Simulation summary

r2SCAN run on cubic PdPtZn2 (space group Fm-3m) finished: mean Bader atomic volume of palladium = 15.9 Å^3, mean Bader atomic volume of platinum = 19.2 Å^3, mean Bader atomic volume of zinc = 10.5 Å^3